1. second transition state in the aqueous cleavage of the Si-Cl bond of SiH2(SiH3)-Cl (a cluster model of silicon after a halogen's etch) by water (helped by HF), 3 further explicit waters, etchant at 1 mol/L, associative path; at this point: Si-Cl breaks and H transfer: B3LYP-D4/C-PCM Si-Cl distance (bond to the leaving group) 2.690 Å, magnitude of the imaginary frequency 496 cm-1
2. first transition state in the aqueous cleavage of the Si-Cl bond of Si(OSiH3)3-Cl (a cluster model of SiO2 with leftover Cl) by HF2⁻, 3 further explicit waters, etchant at 1 mol/L, associative path; at this point: Si-F forms: B3LYP-D4/C-PCM Si-Cl distance (bond to the leaving group) 2.137 Å, magnitude of the imaginary frequency 112 cm-1, Si-F distance (forming bond) 2.349 Å, angle between the forming bond and the bond to the leaving group 178 degrees
3. the reactant complex of the gas-phase reaction HfCpCl3 + Si(OCH3)(OSiH3)3 → Hf(CH3O)CpCl2 + SiCl(OSiH3)3, singlet; second reactant: a molecular model of a methoxy group; surface modeled: silica: ωB97X-D3(BJ) Si-Cl distance (bond that the reaction forms) 3.36 Å, Si-Cl Mayer bond order (bond that the reaction forms) 0.04
4. metathesis reaction SiCl₄ + AlI₃ → SiCl₃I + AlClI₂ in the gas phase: ωB97X-D3(BJ) Si-Cl distance (reacting bond in the first reactant) 2.02 Å, Si-Cl Mayer bond order (reacting bond in the first reactant) 1.25, Hirshfeld charge on the Si in the first reactant 0.34 e, Al-I distance (reacting bond in the second reactant) 2.43 Å, Al-I Mayer bond order (reacting bond in the second reactant) 1.29, Hirshfeld charge on the Al in the second reactant 0.35 e
5. vapor-phase exchange reaction of Si(CH₃)₃(N(CH₃)₂) with AlCl₃ producing SiCl(CH₃)₂(N(CH₃)₂) and Al(CH₃)Cl₂: ωB97X-D3(BJ) Si-Cl distance (new bond in the first product) 2.09 Å, Si-Cl Mayer bond order (new bond in the first product) 1.10, Hirshfeld charge on the Si in the first product 0.40 e, Al-C distance (new bond in the second product) 1.93 Å, Al-C Mayer bond order (new bond in the second product) 1.13, Hirshfeld charge on the Al in the second product 0.56 e
6. gas-phase reaction SiCl3(CH2CH2CH3) + Si(OH)2(OSiH3)2 → Si(OH)(OSiH3)2(OSiCl2(CH2CH2CH3)) + HCl, second reactant: a molecular model of a geminal silanol; surface modeled: silica: ωB97X-D3(BJ) Si-Cl distance (reacting bond in the first reactant) 2.04 Å, Si-Cl Mayer bond order (reacting bond in the first reactant) 1.20, Hirshfeld charge on the Si in the first reactant 0.36 e, H-O distance (reacting bond in the second reactant) 0.96 Å, H-O Mayer bond order (reacting bond in the second reactant) 0.93
7. gas-phase oxidative addition Ru(PhEt) + SiH2Cl2 → Ru(SiH2Cl)(PhEt)Cl, PhEt: ethylbenzene: ωB97X-D3(BJ) Si-Cl distance (reacting bond in the second reactant) 2.04 Å, Si-Cl Mayer bond order (reacting bond in the second reactant) 1.18, Hirshfeld charge on the Si in the second reactant 0.35 e
8. gas-phase reaction SiCl(CH₃)₃ + CH₃OH → Si(CH₃)₃(OCH₃) + HCl: ωB97X-D3(BJ) Si-Cl distance (reacting bond in the first reactant) 2.08 Å, Si-Cl Mayer bond order (reacting bond in the first reactant) 1.09, Hirshfeld charge on the Si in the first reactant 0.39 e, H-O distance (reacting bond in the second reactant) 0.96 Å, H-O Mayer bond order (reacting bond in the second reactant) 0.98